Calculated properties

compound & symmetry & system & theory & remark & result \\
\hline
Pt2Si & I4/mmm & - & RPBE & not checked against measurements & Schottky defect formation energy per formula unit (defects far apart) 3.14 eV; antisite pair formation energy (defects far apart) 5.22 eV; Pt Frenkel pair formation energy (defects far apart) 3.61 eV; Si Frenkel pair formation energy (defects far apart) 3.81 eV \\
Hf$_{2}$Si (dihafnium silicide) & I4/mcm, tetragonal & - & RPBE & not checked against measurements & Schottky defect formation energy per formula unit (defects far apart) 9.70 eV; antisite pair formation energy (defects far apart) 6.06 eV; Hf Frenkel pair formation energy (defects far apart) 10.90 eV; Si Frenkel pair formation energy (defects far apart) 6.81 eV \\
Mo5Si3 & I4/mcm & - & r2SCAN meta-GGA & not checked against measurements & Schottky defect formation energy per formula unit (defects far apart) 10.17 eV; antisite pair formation energy (defects far apart) 2.83 eV; Mo Frenkel pair formation energy (defects far apart) 7.28 eV; Si Frenkel pair formation energy (defects far apart) 6.47 eV \\
Al$_{5}$Mo & R-3c, rhombohedral & - & r2SCAN meta-GGA & not checked against measurements & Schottky defect formation energy per formula unit (defects far apart) 5.88 eV; antisite pair formation energy (defects far apart) 3.30 eV; Al Frenkel pair formation energy (defects far apart) 5.57 eV \\
ZrSi$_{2}$ (zirconium disilicide) & Cmcm, orthorhombic & - & r2SCAN meta-GGA & not checked against measurements & Schottky defect formation energy per formula unit (defects far apart) 3.30 eV; antisite pair formation energy (defects far apart) 5.91 eV; Zr Frenkel pair formation energy (defects far apart) 7.36 eV; Si Frenkel pair formation energy (defects far apart) 4.00 eV \\
TiSi$_{2}$ (titanium disilicide) & Fddd, orthorhombic & cell axes in order of increasing length a, b, c & r2SCAN meta-GGA & not checked against measurements & Schottky defect formation energy per formula unit (defects far apart) 7.53 eV; antisite pair formation energy (defects far apart) 5.56 eV; Ti Frenkel pair formation energy (defects far apart) 6.41 eV; Si Frenkel pair formation energy (defects far apart) 4.80 eV \\
RuSi (ruthenium monosilicide) & Pm-3m, cubic & - & RPBE & not checked against measurements & Schottky defect formation energy per formula unit (defects far apart) 1.32 eV; antisite pair formation energy (defects far apart) 6.89 eV; Ru Frenkel pair formation energy (defects far apart) 8.10 eV; Si Frenkel pair formation energy (defects far apart) 6.34 eV \\
Rh$_{2}$Si & Pnma, orthorhombic & - & r2SCAN meta-GGA & not checked against measurements & Schottky defect formation energy per formula unit (defects far apart) 4.24 eV; antisite pair formation energy (defects far apart) 4.14 eV; Rh Frenkel pair formation energy (defects far apart) 5.54 eV; Si Frenkel pair formation energy (defects far apart) 5.41 eV \\
Pd$_{2}$Si (dipalladium silicide) & P-62m, hexagonal & - & DFT (PBEsol) & not checked against measurements; the crystal distorts easily, so it may depend on the cell & Schottky defect formation energy per formula unit (defects far apart) 3.97 eV; antisite pair formation energy (defects far apart) 3.86 eV; Pd Frenkel pair formation energy (defects far apart) 1.99 eV \\
W$_{5}$Si$_{3}$ (pentatungsten trisilicide) & I4/mcm, tetragonal & - & r2SCAN meta-GGA & not checked against measurements & Schottky defect formation energy per formula unit (defects far apart) 4.71 eV; antisite pair formation energy (defects far apart) 2.23 eV; W Frenkel pair formation energy (defects far apart) 6.48 eV; Si Frenkel pair formation energy (defects far apart) 6.18 eV \\
NiAl & Pm-3m & - & DFT (PBEsol) & not checked against measurements & Schottky defect formation energy per formula unit (defects far apart) 2.52 eV; antisite pair formation energy (defects far apart) 2.79 eV; Ni Frenkel pair formation energy (defects far apart) 4.55 eV; Al Frenkel pair formation energy (defects far apart) 7.52 eV \\
Al$_{2}$Sc & Fd-3m, cubic & - & DFT (PBEsol) & not checked against measurements & Schottky defect formation energy per formula unit (defects far apart) 5.13 eV; antisite pair formation energy (defects far apart) 2.84 eV; Al Frenkel pair formation energy (defects far apart) 5.14 eV; Sc Frenkel pair formation energy (defects far apart) 7.05 eV \\
CuAl$_{2}$ (copper dialuminide) & I4/mcm, tetragonal & - & RPBE & not checked against measurements & Schottky defect formation energy per formula unit (defects far apart) 3.06 eV; antisite pair formation energy (defects far apart) 1.15 eV; Cu Frenkel pair formation energy (defects far apart) 1.79 eV; Al Frenkel pair formation energy (defects far apart) 2.96 eV \\
PdAl & P213 & - & DFT (PBEsol) & not checked against measurements & Schottky defect formation energy per formula unit (defects far apart) 3.61 eV; antisite pair formation energy (defects far apart) 3.18 eV; Pd Frenkel pair formation energy (defects far apart) 5.14 eV; Al Frenkel pair formation energy (defects far apart) 5.79 eV \\
Cu$_{2}$Al$_{3}$ & P-3m1, trigonal & - & DFT (PBEsol) & not checked against measurements & Schottky defect formation energy per formula unit (defects far apart) 2.05 eV; antisite pair formation energy (defects far apart) 1.63 eV; Cu Frenkel pair formation energy (defects far apart) 0.57 eV; Al Frenkel pair formation energy (defects far apart) 1.87 eV \\
Os$_{2}$Al$_{3}$ & I4/mmm, tetragonal & - & RPBE & not checked against measurements; uses lower magnetic states in which it wasn't relaxed & Schottky defect formation energy per formula unit (defects far apart) 9.85 eV; antisite pair formation energy (defects far apart) 2.57 eV; Os Frenkel pair formation energy (defects far apart) 8.06 eV; Al Frenkel pair formation energy (defects far apart) 6.98 eV \\
Ni$_{2}$Al$_{3}$ & P-3m1, trigonal & - & DFT (PBEsol) & not checked against measurements & Schottky defect formation energy per formula unit (defects far apart) 10.38 eV; antisite pair formation energy (defects far apart) 3.02 eV; Ni Frenkel pair formation energy (defects far apart) 1.24 eV; Al Frenkel pair formation energy (defects far apart) 3.51 eV \\
CoSi2 & Fm-3m & - & DFT (PBEsol) & not checked against measurements & Schottky defect formation energy per formula unit (defects far apart) 5.74 eV; antisite pair formation energy (defects far apart) 3.20 eV; Co Frenkel pair formation energy (defects far apart) 1.31 eV; Si Frenkel pair formation energy (defects far apart) 4.68 eV \\
Ni3Si & Pm-3m & - & DFT (PBEsol) & not checked against measurements; uses lower magnetic states in which it wasn't relaxed & Schottky defect formation energy per formula unit (defects far apart) 7.04 eV; antisite pair formation energy (defects far apart) 2.37 eV; Ni Frenkel pair formation energy (defects far apart) 5.16 eV; Si Frenkel pair formation energy (defects far apart) 6.73 eV \\
Al5W & P6322 & - & DFT (PBEsol) & not checked against measurements & Schottky defect formation energy per formula unit (defects far apart) 9.27 eV; antisite pair formation energy (defects far apart) 3.01 eV; Al Frenkel pair formation energy (defects far apart) 5.93 eV \\
AuAl2 & Fm-3m & - & r2SCAN meta-GGA & not checked against measurements & Schottky defect formation energy per formula unit (defects far apart) 5.34 eV; antisite pair formation energy (defects far apart) 2.82 eV; Au Frenkel pair formation energy (defects far apart) 3.70 eV; Al Frenkel pair formation energy (defects far apart) 3.06 eV \\
TiSi & Pnma & - & r2SCAN meta-GGA & not checked against measurements; uses lower magnetic states in which it wasn't relaxed & Schottky defect formation energy per formula unit (defects far apart) 4.63 eV; antisite pair formation energy (defects far apart) 7.07 eV; Ti Frenkel pair formation energy (defects far apart) 8.43 eV; Si Frenkel pair formation energy (defects far apart) 6.69 eV \\
CaSi$_{2}$ (calcium disilicide) & R-3m, rhombohedral & - & DFT (PBEsol) & not checked against measurements & Schottky defect formation energy per formula unit (defects far apart) 3.19 eV; antisite pair formation energy (defects far apart) 5.33 eV; Ca Frenkel pair formation energy (defects far apart) 4.64 eV; Si Frenkel pair formation energy (defects far apart) 2.81 eV \\
Al$_{4}$Ca & I4/mmm, tetragonal & - & DFT (PBEsol) & not checked against measurements & Schottky defect formation energy per formula unit (defects far apart) 2.61 eV; antisite pair formation energy (defects far apart) 3.40 eV; Al Frenkel pair formation energy (defects far apart) 2.14 eV; Ca Frenkel pair formation energy (defects far apart) 4.26 eV \\